Calculated properties

r2SCAN shifted to the HSE06 gap+SOC gives TlBe2(BO3)F2 [No. 155] a refractive index at long wavelengths of 1.65, an electronic permittivity of 2.74, a refractive index at 589 nm of 1.68, a birefringence at long wavelengths of 0.029, a birefringence at 589 nm of 0.029 and a Abbe number of 44.

r2SCAN+rVV10 shifted to the HSE06 gap predicts that Sr2LaAgTe4 [No. 10] has a refractive index at long wavelengths of 2.66, an electronic permittivity of 7.06, a refractive index at 589 nm of 3.03, a birefringence at long wavelengths of 0.044, a birefringence at 589 nm of 0.107 and an onset of direct absorption at 1 per μm of 2.31 eV.